Q: What does rVV10 give for C6H18Br2N2Pd (space group C2/m, #12)?
A: The energy of formation is -0.31 eV/atom.

Task: estimate the r2SCAN+SOC result for V2RuIrRh8 (space group C2/m) (+2.4% shear strain between [100] and [010]).
Answer: density of states within about 0.4 eV of the Fermi level 0.887 states/eV per atom

Q: What does HSE06 give for Li2TlGaSe4 (space group I-42m, #121)?
A: The energy of formation is -0.88 eV/atom.

Q: What does GGA-PBEsol give for Cu6PbWSe8 (space group F-43m, #216)?
A: The volume is 22.4 Å³/atom.

Q: What does r²SCAN give for Y4Zn4AlPb (space group P4/m, #83) (biaxial ε_∥ = -2.4%, (100) plane)?
A: The lattice constant c is 4.382 Å, the density is 6.519 g/cm³, the mean distance to the nearest neighbour is 2.728 Å, the shortest distance from Zn to its first shell of neighbours is 2.471 Å, the longest distance from Zn to its first shell of neighbours is 3.139 Å and the strain normal to the (100) plane is 1.665 %.

Q: What does SevenNet-l3i5 (machine-learned potential) give for Ta2Nb2CN3 (space group Cm, #8) (uniaxial strain ε = -3% along [100])?
A: The energy relative to the unstrained cell is 12.11 meV/atom and the uniaxial stress, positive in tension is -11.70 GPa.

Task: estimate the rev-vdW-DF2 result for SnGeSSe (space group Pm, #6).
Answer: lattice constant a 4.429 Å, lattice constant b 3.939 Å, lattice constant c 11.04 Å, density 5.214 g/cm³, mean distance to the nearest neighbour 2.601 Å and β of the conventional cell 90.34 °

Task: estimate the r²SCAN result for WSn4C5 (space group P3m1, #156).
Answer: volume 15.4 Å³/atom